First-principles data

Formula	Space group	Case	Functional	Remark	Result
Ga_Si in CsCl-type RuSi(110) (Ru/Si termination, site depth 4.2 Å)	-	-	rev-vdW-DF2	this method missed its lab check on pure metals	substitution energy (Ga taken from gaseous GaH3 minus 3/2 H2, Si returned to solid Si) -1.01 eV
Cu	Fm-3m	slip by 1/2[1-10] on (110)	r2SCAN	not checked against measurements	unstable stacking fault energy (relaxed only along the normal) 772 mJ/m²; fraction of the slip at the energy's maximum (relaxed only along the normal) 0.5; greatest restoring stress (relaxed only along the normal) 9.70 GPa
dimolybdenum nitride	I4₁/amd	copper interstitial defect	PBEsol on r2SCAN geometries	not checked against measurements; the host's order may not be its lowest; the perfect host can distort, which makes this less sure; a lower, rearranged form of the interstitial may be missing	solution energy (against bulk Cu) 2.95 eV
an adlayer of TiCp on Si-terminated C49-TiSi2(021) (axes a < c < b)	-	1.36 nm² cell	r2SCAN+rVV10//rev-vdW-DF2	not checked against measurements; at best metastable in rev-vdW-DF2; may be too high, as it was run without spin	mean formation energy per adsorbate (4.4 per nm², against Ti(s), CH4(g) and H2(g)) 4.56 eV
wurtzite GaN containing 45.8 at.% scandium relative to total cations	-	cell relaxed to zero stress, single Ga₂₆Sc₂₂N₄₈ SQS, lowest-energy polarization inversion path found with no imposed uniformity, 48 f.u.	r2SCAN	not checked against measurements	switching barrier 67.4 meV per formula unit
surface reaction RuO(C₆H₆)_ads → Ru(C₆H₆)_ads + O_ads on single-crystal Ru(101̄1)	-	-	optB88-vdW//rev-vdW-DF2	the same calculation in rev-vdW-DF2 missed its lab check; close to its periodic image, so may depend on the cell's size	activation barrier from the adsorbed reactant 0.29 eV
hydroxylated (0001) surface of α-Al₂O₃ with a bridging OH density of 15.3 nm⁻²	-	O atom (bonded to C; accepting 2 H bonds from O) of intact adsorbed CF3COOH, surface coverage 0.73 nm⁻²	r2SCAN on r2SCAN+rVV10 geometries	partly dissociated, with a bond stretched by over 18%	Bader charge of O (ground state) -1.21 e; Bader charge of O (with the core hole, counting its charge) -0.68 e; adsorbate's gain of Bader electrons with the core hole (which overstates the charge transfer) 0.11
N_O defect in a-In-Ga-Zn-O with a cation ratio of In:Ga:Zn = 1:1:4	-	at the oxygen site with four zinc nearest neighbours at 1.94, 1.99, 2.01 and 2.02 Å prior to defect formation	DD-PBE0	a learned potential made the glass; not checked against measurements, and a related check on crystals missed; a single hole may be bound too weakly; one site in one model; may include the glass's own relaxation	transition level below conduction band (0/-1) 1.11 eV; transition level above valence band (0/-1) 2.19 eV
a-In–Ga–Zn–O with cation ratio In:Ga:Zn = 1:2:1	-	In atom (bonded to 6 O; to 5 O without the defect; 2.44 Å from the defect) at an O vacancy (charge 0; the missing O was bonded to 3 In and 1 Ga; nearest metals In at 1.3 Å, Ga at 2.0 Å, In at 2.4 Å, In at 2.5 Å and Zn at 3.1 Å)	HSE06 on r2SCAN geometries	such values missed their lab check, which had only other elements; a learned potential made the glass	quadrupole coupling C_Q of ¹¹⁵In 254 MHz
bare Mo(110)	-	Hf atom (bonded to 10 C and 2 Cl, and to 2 Mo of the surface) of intact adsorbed HfCp2Cl2, coverage 0.89 per nm²	PBEsol ΔSCF on r2SCAN+rVV10 geometries	not checked against measurements; at best metastable, as a reacted form is lower; less sure for a transition metal in a compound	core-level Hf 4f7/2 binding-energy shift (relative to Hf bonded to 2 Cl and 10 C in gaseous HfCp2Cl2, after adding the adsorbate-free surface's work function) -1.12 eV
polar α-In₂Se₃-type monolayer Ga₂S₃ covered with a monolayer of SnS₂	-	1×1 on 1×1 unit cells, mismatch taken up by the polar layer, its dipole directed away from SnS₂, which is on the side with sixfold coordination	HSE06 on r2SCAN+rVV10 geometries	not checked against measurements	valence band maximum relative to the vacuum above (at 0.28 of the way from Γ to M) -7.411 eV; share of the valence band maximum on layer 1 from the bottom 3 %; share of the valence band maximum on layer 2 from the bottom 97 %; conduction band minimum relative to the vacuum above (at Γ) -5.001 eV; share of the conduction band minimum on layer 1 from the bottom 98 %; share of the conduction band minimum on layer 2 from the bottom 2 %
substitutional F at the O site in amorphous Ga₂O₃	-	Ga–O bond distances of 1.86, 1.86 and 1.91 Å at this oxygen site before the defect is introduced	DD-PBE0	a learned potential made the glass; not checked against measurements; one site in one model	reaction energy of filling the O vacancy (negative if favourable) (from ½F2, charge 0 when empty and +1 when filled, Fermi level at the conduction band minimum) -2.92 eV; reaction energy of filling the O vacancy (negative if favourable) (from ½F2, charge +2 when empty and +1 when filled, Fermi level at the conduction band minimum) -6.80 eV
zinc-blende indium arsenide	-	sulfur dopant on an arsenic site, defect charge +1, concentration 1e20 cm⁻³, carrier-phonon scattering not included	HSE06 (partly with r2SCAN force constants) + T-matrix and Boltzmann transport	the same calculation in r2SCAN missed its lab check on dopants that give free carriers; the defect's scattering is probably a little low	lattice thermal conductivity at 300 K (free paths limited by boundaries to 20 nm) 3.23 W/(m K); lattice thermal conductivity at 300 K (free paths limited by boundaries to 100 nm) 7.21 W/(m K); lattice thermal conductivity at 300 K (free paths limited by boundaries to 1000 nm) 15.1 W/(m K)
the reactant complex of the gas-phase ligand exchange GaF3 + Si2H6 → GaHF2 + SiH3SiH2F	-	singlet	PW6B95-D3(BJ)//ωB97X-D3(BJ)	not checked against measurements	enthalpy at 298 K relative to the separated reactants -40.4 kJ/mol
tmeda adsorbed on Ni(111)	-	tmeda: tetramethylethylenediamine	detailed balance with unit sticking on optB88-vdW//rev-vdW-DF2	the same calculation in rev-vdW-DF2 missed its lab check on binding energies	log10 of the desorption rate constant in s⁻¹ (200 °C) 1.5; log10 of the desorption rate constant in s⁻¹ (300 °C) 4.5; log10 of the desorption rate constant in s⁻¹ (400 °C) 6.7
clean TiN(100)	-	reaction C5H7O2* + H2O → Hacac + OH* at a full inhibitor layer of acetylacetone (enol) (bound by Hacac → C5H7O2* + ½ H2; 3.4 per nm²), cell footprint 1.78 nm²	optB88-vdW//r2SCAN+rVV10	r2SCAN+rVV10 missed its lab check on layers' densities and losses	reaction energy (from the separated reactants to the adsorbed products) -0.20 eV; reaction energy (from the separated reactants to the separated products) 0.96 eV; desorption energy of the gaseous product 1.17 eV
one yttrium atom on an unsupported 1H-MoS₂ monolayer with two neighbouring sulfur vacancies on the upper side	-	-	HSE06+rVV10 on r2SCAN+rVV10 geometries	the same calculation in r2SCAN+rVV10 missed its lab check; a site away from the opening is lower	binding energy (at its deepest site, against the free atom, positive if bound) 6.39 eV; energy relative to an adatom on the pristine sheet (at its deepest site) -3.80 eV
reaction Si2H6* → 2 SiH3* on Si-terminated CoSi2(111) precovered with 1.8 PF3 per nm²	-	1.12 nm² of surface per periodic cell	RPBE//rev-vdW-DF2	-	reverse activation barrier from the separately adsorbed products 2.23 eV; energy of the transition state relative to the gas-phase reactant 1.35 eV; energy of the transition state less that on the clean surface, both relative to the gas 0.18 eV
IGZO	P2/m	complex of a nitrogen dopant on an oxygen site and a nitrogen dopant on an oxygen site, ordered-cation model, ground-state structure for each q	r2SCAN	its two charges lie on unlike sites or axes; not checked against measurements	transition level above valence band (+1/-1) 1.15 eV; pressure coefficient of the transition level's height above the valence band (+1/-1) -5 meV/GPa; pressure coefficient of the transition level's depth below the conduction band (+1/-1) 25 meV/GPa
gas-phase reaction ZrH4 + NH3 → ZrH3(NH2) + H2	-	-	CCSD(T)//PBE0-D3(BJ)	not checked against measurements; the reactants first form a complex; the barrier from the reactants' complex may be much higher	activation enthalpy at 298 K (one step, from separated reactants) -23.3 kJ/mol
O vacancy near the interface in HfO₂/SiO₂/Si(001)	-	4.5 Å into the amorphous HfO2 from interface 2, the first interface of SiO2 with HfO2, at a site bonded to 3 Hf, Fermi level at the VBM of Si, against O2 molecules	HSE06	one site in one model; a nearby site is lower; a lower state of another sort isn't counted; not converged with the cell's size; not checked against measurements	formation energy (charge +1) 5.17 eV
an extra Li atom in amorphous MgAl2O4	-	charge +1, mean over cells	DD-PBE0 on r2SCAN geometries	not checked against measurements; a learned potential made the glass	barrier to migrate 10 Å from its lowest site 1.64 eV
tetragonal-phase (P4mm) PbTiO₃(001) with SrO-terminated SrRuO₃(001) top and bottom contacts shorted together	-	17 cation planes thick, ending in TiO2, cubic perovskite SrRuO3 strained to fit the film, abrupt single-domain model, with Zr in place of all the outermost cations at its top interface, polarized away from the top interface	r2SCAN+rVV10	not checked against measurements; carriers spilled into the film in r2SCAN+rVV10, so barriers and fields reflect a pinned band edge, not the interface	out-of-plane polarization in the film's middle as a share of the bulk's 74 %
bulk MnCl2	R-3m	etch reaction MnCl2(s) + 2 CH4(g) → Mn(CH3)2(g) + 2 HCl(g)	ωB97M-V//r2SCAN+rVV10	only r2SCAN+rVV10 has a lab check's verdict	overall reaction energy per atom removed 6.79 eV